Simulation summary

- In2S3 in P61: r2SCAN+rVV10 max. phononic bandgap width 7 cm-1